amorphous HfO2 with 6.7 OH per nm², reaction acetone → acetone* (bound by its C and its O), 1.19 nm² cell by r2SCAN+rVV10 (remark: one patch of a glass that a learned potential made) -> Bader charge on the reacting Hf atom in the transition state 2.72 e, Bader charge on the reacting C atom in the transition state 0.97 e
clean tungsten (110) surface, reaction [C4H9S]* + Hf(MeCp)2Me(OMe) → Me* + [C4H9S]Hf(MeCp)2(OMe) (Hf(MeCp)2Me(OMe) = methoxo(methyl)bis(methylcyclopentadienyl)hafnium) at a full inhibitor layer of butanethiol (bound by BuSH → C4H9S* + ½ H2; 6.1 per nm²), less one molecule per cell,, 1.48 nm² cell by r2SCAN+rVV10 (remark: not checked against measurements; from a constrained structure, not a true saddle; the reference layer relaxed to a lower form) -> transition-state energy relative to the separated reactants 4.42 eV, ΔE‡ (from the adsorbed state) 5.14 eV
amorphous SiO2 surface with an OH density of 4.1 nm⁻², reaction O-[C3H9Si]* + Mn(iPr-amd)2 → O-Mn(iPr-amd)* + [C3H9Si]iPr-amd (Mn(iPr-amd)2 = bis(N,N'-diisopropylacetamidinato)manganese) at a full inhibitor layer of (dimethylamino)trimethylsilane (bound by SiMe3(NMe2) + H* → SiC3H9* + C2H7N; 2.8 per nm²), 1.45 nm² cell by r2SCAN+rVV10 (remark: an unconfirmed saddle; one patch of a glass that a learned potential made; the slab has a lower form) -> Bader charge on the reacting O atom in the transition state -1.67 e, Bader charge on the reacting Si atom in the transition state 2.95 e, Bader charge on the reacting Mn atom in the transition state 1.44 e, Bader charge on the reacting N atom in the transition state -1.28 e
clean ruthenium (0001) surface, reaction HfCp(NMe2)3 → C11H22HfN3* + H* (by C-H scission; HfCp(NMe2)3 = (cyclopentadienyl)tris(dimethylamido)hafnium) at a full inhibitor layer of butyltrihydroxysilane (bound by Si(nBu)(OH)3 → SiC4H11O3* + ½ H2; 5.1 per nm²), less one molecule per cell,, 1.57 nm² cell by optB88-vdW//r2SCAN+rVV10 (remark: not checked against measurements; a higher saddle may lie on the way; an unconfirmed saddle; the reference layer relaxed to a lower form) -> transition-state energy relative to the separated reactants 1.97 eV, ΔE‡ (from the adsorbed state) 2.91 eV, inhibitor-induced shift in transition-state energy (inhibited minus uninhibited surface, each at its best site) 4.14 eV
clean copper (110) surface, tricarbonyl(trimethylenemethane)ruthenium adsorbed on a full inhibitor layer of aniline (bound by aniline → C6H6N* + ½ H2; 3.7 per nm²), less one molecule per cell,, 1.08 nm² cell by transition-state theory on optB88-vdW//r2SCAN+rVV10 (remark: not checked against measurements; with estimated vibrations) -> Arrhenius parameter Ea of molecular desorption at 250 °C 0.74 eV, log10(k_des/s⁻¹) for molecular desorption at 150 °C 8.7, log10(k_des/s⁻¹) for molecular desorption at 250 °C 10.4, log10(k_des/s⁻¹) for molecular desorption at 350 °C 11.5
clean TiN(100) surface, reaction Co(CO)3(NO) → O* + C3CoNO3* at a full inhibitor layer of aniline (bound by aniline → C6H6N* + ½ H2; 4.5 per nm²), 1.78 nm² cell, gas at 10 Pa by transition-state theory on rev-vdW-DF2//r2SCAN+rVV10 (remark: not checked against measurements; with estimated vibrations) -> log10 of net reaction events per site per second at 150 °C, disregarding competing reactions -28.9, log10 of net reaction events per site per second at 250 °C, disregarding competing reactions -23.8, log10 of net reaction events per site per second at 350 °C, disregarding competing reactions -20.8